N12 run on Y5PdCu4 (P4/mmm, no. 123), neutral Pd vacancy (VPd), 40-atom supercell finished: D(E) averaged from about 0.4 eV below to about 0.4 eV above E_F = 0.774 states/eV per atom
DFT-r2SCAN run on SrPdPO5 (C2/c, no. 15), Ir atom occupying a Pd lattice site (IrPd), sublattice concentration 1/4 (remark: doubtful: two programs disagree under PBEsol) finished: net spin magnetic moment per cell = 1 μB, largest local spin magnetic moment μ_spin = 0.274 μB
DFT (LDA) run on Ge2SeTe, atomically thin sheet (remark: doubtful) finished: E_vac − E_CBM = 3.8 eV
DFT (LDA) run on Si4C (C2, no. 5) finished: calculated largest energy gap near the Fermi level = 0.448 eV, calculated HOMO-LUMO gap = 0.448 eV; vs expt.: Si0.8C0.2 (alloy, amorphous): band gap 2.0 eV (film, plasma-deposited from SiH4 and C2H4)
DFT-r2SCAN run on V3P (Pm-3n), neutral V vacancy, 32-atom cell finished: mean outward NN displacement Δr around the defect = 0.006 angstrom, maximum change in position of a host atom = 0.129 angstrom
OFR2 run on LaPtPdIn (P63mc) (remark: doubtful: it includes the strain energy of another functional's geometry) finished: enthalpy of formation = -0.9 eV per atom
DFT-PBEsol run on Ba3Mn2CoO9 (R3m, no. 160), neutral Ba vacancy (VBa) (site 2 of 3), 30-atom supercell finished: mean outward NN displacement Δr around the defect = 0.024 angstrom, maximum change in position of a host atom = 0.230 angstrom
DFT-PBEsol run on TiPdAu (I4mm, no. 107), (110) slab, 9.4-Å-thick slab finished: surface energy γ = 1.7 J/m2
TPSS run on AgHS (Ama2, no. 40), (110) slab, 10.8-Å-thick slab finished: E_vac − E_CBM = 3.7 eV
DFT-r2SCAN run on Y8O5N (C222, no. 21) finished: mass per unit volume = 5.801 g/cc, average distance from each atom to its closest neighbor = 2.389 angstrom, cell length a = 6.780 angstrom, unit cell dimension b = 10.03 angstrom, c-axis lattice parameter = 6.780 angstrom, avg. distance from N to its 6 NNs = 2.406 angstrom
DD-PBE0 run on Ag2CuTaTe4 (P-42m) finished: calculated largest energy gap near the Fermi level = 1.847 eV, calculated HOMO-LUMO gap = 1.847 eV
DFT (LDA) run on Mn5Ge3 (Im-3m, no. 229) finished: magnetic moment = 0.6 μB/atom; vs expt.: Mn5Ge3 (Mn5Si3 type, P63/mcm): saturation moment per atom 1.56 μB
DFT (LDA) run on Ti2Ge (I4/mmm, no. 139), Sn atom occupying a Ge lattice site (SnGe), sublattice concentration 1/10 finished: D(E) averaged from about 0.4 eV below to about 0.4 eV above E_F = 0.977 states/eV per atom
DFT-r2SCAN run on Ti5CrSi2 (P-4m2) finished: cell volume per atom = 15 Å^3/atom
DFT-r2SCAN run on Sc2GaF9 (P-3m1, no. 164) finished: bulk modulus K = 108 GPa
DFT-r2SCAN run on Mn4FeNi15 (P4/mmm, no. 123), Al atom occupying a Ni lattice site (AlNi) (site 1 of 6), Al doping level: 6.67% finished: D(E) averaged from about 0.4 eV below to about 0.4 eV above E_F = 0.598 states/eV per atom, spin polarisation near the Fermi level = -38.72 %, net spin magnetic moment per cell = 26.45 μB, largest local spin magnetic moment μ_spin = 3.681 μB
DFT-HSE06 run on K2CdGeSe4 (I-42m, no. 121), (001) slab, 10.2-Å-thick slab finished: average distance from each atom to its closest neighbor = 2.630 angstrom, z_max − z_min of the slab's atomic positions = 9.588 angstrom, minimum nearest-neighbour distance = 2.331 angstrom
DFT-r2SCAN run on FeRh2Sn (I4/mmm, no. 139), (100) slab, 6.1-Å-thick slab finished: D(E) averaged from about 0.2 eV below to about 0.2 eV above E_F = 0.704 states/eV per atom, spin polarisation near the Fermi level = -45.81 %, largest local spin magnetic moment μ_spin = 3.466 μB
PET-OMat-S (machine-learned potential) run on Cr2Co5NiS8 (I-4m2, no. 119) finished: speed of sound (shear waves, polycrystal) = 2.303 km/s, elastic Debye temperature θ_D = 297.9 K
DFT-PBEsol run on Ba3Mg2Cu2Sb4 (P-3m1, no. 164), Sn atom occupying a Sb lattice site (SnSb) (4-fold site), sublattice concentration 1/16 (remark: doubtful: the moment doesn't fit the electron count, so bands are partly filled on this k-mesh) finished: net spin magnetic moment per cell = 0.525 μB, largest local spin magnetic moment μ_spin = 0.095 μB
DFT-PBEsol run on Sc2IrAl (P4/mmm, no. 123), neutral Sc vacancy (VSc), 32-atom supercell finished: D(E) averaged from about 0.4 eV below to about 0.4 eV above E_F = 0.511 states/eV per atom
MACE-MPA-0 (machine-learned potential) run on La2RuPt3As4 (P-4m2, no. 115), neutral La-on-Pt antisite defect (LaPt) (4-fold site), 30-atom supercell, elemental reference states finished: defect formation enthalpy ΔH_f = 1.5 eV
PET-OMat-S (machine-learned potential) run on orthorhombic lanthanum gallate (Pnma, no. 62), Y atom occupying a La lattice site (YLa), sublattice concentration 1/8 finished: energy of substitution = 0.1 eV
HISS run on Y3InS (Cmcm, no. 63), (100) slab, 7.8-Å-thick slab (remark: doubtful: it includes the strain energy of another functional's geometry) finished: surface energy γ = 1.2 J/m2
PET-OMat-S (machine-learned potential) run on RbAgC2 (P4/mmm, no. 123) finished: enthalpy of formation = 0.3 eV per atom
DFT-r2SCAN run on Zr3O (P6322, no. 182), (11-20) slab, 8.4-Å-thick slab finished: calculated band gap = 0.0 eV
DFT-PBEsol run on Ga3AlP2Sb2 (C2, no. 5), Te atom occupying a P lattice site (TeP), sublattice concentration 1/8 (remark: doubtful) finished: energy of substitution = 1.0 eV
HSE03+SOC run on LaScPd2Ga2 (P-3m1), (10-10) surface, 11.5 Å film finished: work function Φ = 4.3 eV
DFT-PBEsol run on Ti4In2C (I41/amd, no. 141) finished: C33 = 192.0 GPa, C44 = 53.12 GPa, polycrystalline Poisson's ratio ν (Hill average) = 0.278, isotropic aggregate V_P = 5.910 km/s, speed of sound (shear waves, polycrystal) = 3.280 km/s, elastic Debye temperature θ_D = 432.6 K
M06-SX run on H4AlInCl10 (P1, no. 1) finished: calculated band gap = 5.3 eV
DFT-r2SCAN run on RbMgIrCl6 (P312, no. 149) finished: calculated band gap = 2.6 eV
MACE-MPA-0+D3(BJ) (machine-learned potential) run on In4AlAs5 (I-4, no. 82) (remark: without LO-TO splitting) finished: ω_max(Γ) = 342 cm^-1